Simulation summary

LDA run on Au2AgZn (space group P4/mmm) finished: wavenumber of the lowest-lying optical phonon at the Brillouin zone centre (negative if imaginary) = 78.04 cm⁻¹
r²SCAN run on BaPdSn2 (space group R-3m) (remark: without LO-TO splitting) finished: top zone-centre optical mode = 155 cm⁻¹
r²SCAN run on Ag2GaBSSe3 (space group P1, no. 1), -1% biaxial strain in the (001) plane finished: strain energy Es = 0.894 meV/atom, average in-plane stress (tensile positive) = -0.696 GPa
GW (G0W0 from HSE06) run on KB3S5 (space group P1, no. 1), +1.2% uniaxial strain along [010] finished: theoretical smallest direct gap = 4.739 eV
AM05 run on CrAu8 (space group I4/mmm, no. 139) (remark: doubtful: it includes the strain energy of another functional's geometry) finished: ΔHf = 0.05 eV atom⁻¹
PET-MAD-S 1.6 (machine-learned potential) run on ordered Ga0.2Al0.8N (space group I-4, no. 82) finished: wavenumber of the lowest-lying optical phonon at the Brillouin zone centre (negative if imaginary) = 256.1 cm⁻¹, orientation-averaged phonon thermal conductivity at 300 K = 97.91 W/(m·K), lattice contribution to the thermal conductivity normal to the c axis at 300 K = 100.9 W/(m·K), lattice thermal conductivity parallel to c (300 K) = 91.95 W/(m·K), directionally averaged lattice thermal conductivity at 300 K without isotope scattering = 101.7 W/(m·K)
PET-OMat-S (machine-learned potential) run on NiCuAs2 (space group P-3m1, no. 164) finished: incompressibility = 110 GPa
r²SCAN run on Mg3ZnSTe3 (space group R3m, no. 160) finished: static dielectric constant = 8.1
LDA+SOC run on Ta3W2 (space group I4/mmm, no. 139), on the lattice of Ta3Nb2 finished: DOS within ~0.2 eV of EF = 0.942 states/eV per atom
DD-RSH-CAM run on CdGa2SiO6 (space group R3, no. 146) finished: theoretical bandgap = 5.68 eV
PET-MAD-S 1.6 (machine-learned potential) run on Zn4Si3GeN8 (space group P1, no. 1) finished: average volume per atom = 10.5 Å^3/atom
HSE run on In2BP3 (space group I-4m2, no. 119), -3.6% biaxial strain in the (001) plane finished: theoretical smallest direct gap = 0.956 eV
r²SCAN run on Ag2PbTiS2Se2 (space group C2, no. 5) (remark: doubtful) finished: average electron effective mass = 0.86 m_0
r²SCAN run on GaSiSb (space group P-3m1, no. 164), on the lattice of GaGeSb finished: mean nearest-neighbour (NN) spacing = 2.545 Å, Si-site bond length averaged over the 4 nearest neighbours = 2.559 Å
PET-OMat-S (machine-learned potential) run on Ga4AlP4As (space group Imm2, no. 44) finished: average volume per atom = 21.4 Å^3/atom
r²SCAN run on chalcopyrite AgInTe2 finished: wavenumber of the lowest-lying optical phonon at the Brillouin zone centre (negative if imaginary) = 29.08 cm⁻¹
HSE run on LaNi4Ge (space group Cmmm, no. 65) finished: DOS within ~0.4 eV of EF = 0.421 states/eV per atom
HSE run on CuCdHgAs2O8 (space group P1) finished: net spin moment = 0.08 μB/atom
PET-OMAD-S (machine-learned potential) run on TaNb2N3 (space group R32, no. 155) finished: average volume per atom = 10.7 Å^3/atom
HISS+SOC run on ZrS2 (space group Pca2_1, no. 29) finished: average volume per atom = 19.9 Å^3/atom
AM05 run on β-BaHfP2O8, +0.75% biaxial strain in the (0001) plane finished: theoretical bandgap = 4.39 eV
r²SCAN run on ScAu4In (space group Cmmm, no. 65) finished: average volume per atom = 18.5 Å^3/atom
LDA run on Tl3OI (space group Pm-3m, no. 221) (remark: without LO-TO splitting) finished: top zone-centre optical mode = 63 cm⁻¹
GGA-PBEsol run on ordered KI0.25Cl1.75 (space group P1, no. 1) (remark: doubtful) finished: harmonic mean of the directional hole effective masses = 0.806 m_0
HSE run on AgCuF6 (space group P312, no. 149), +1.2% shear strain between [11-20] and [1-100] finished: net spin moment = 0.00 μB/atom
GGA-PBEsol run on Ca2MgAl6C6 (space group P-31m, no. 162) finished: average volume per atom = 12.4 Å^3/atom
r²SCAN run on LaAuSi (space group I-4m2) finished: ΔHf = -0.90 eV atom⁻¹
rVV10 run on TlSnGaF6 (space group P3, no. 143) finished: elastic stiffness coefficient c33 = 17.07 GPa, elastic stiffness coefficient c44 = 14.49 GPa, νH = 0.269, speed of sound (longitudinal, polycrystalline) = 2.565 km/s, transverse elastic wave velocity in the polycrystal = 1.442 km/s, θD^el = 188.4 K
PET-OMat-S (machine-learned potential) run on TiPt2Ge3 (space group Pm) finished: arithmetic mean of the Voigt and Reuss shear moduli = 36.38 GPa, VRH-averaged elastic modulus E = 97.43 GPa, νH = 0.339, speed of sound (longitudinal, polycrystalline) = 3.781 km/s, transverse elastic wave velocity in the polycrystal = 1.865 km/s, θD^el = 240.8 K
GGA-PBEsol run on YTa3Al8 (space group R3m, no. 160) finished: DOS within ~0.4 eV of EF = 0.478 states/eV per atom, arithmetic mean of the Voigt and Reuss shear moduli = 84.18 GPa, VRH-averaged elastic modulus E = 206.9 GPa, elastic stiffness coefficient c11 = 243.4 GPa, elastic stiffness coefficient c12 = 74.85 GPa, elastic stiffness coefficient c13 = 78.11 GPa
SevenNet-0 (machine-learned potential) run on LuAu5 (space group F-43m, no. 216) (remark: without LO-TO splitting) finished: top zone-centre optical mode = 226 cm⁻¹
WC run on BaSrMg4As4 (space group C2/m, no. 12) finished: average volume per atom = 25.9 Å^3/atom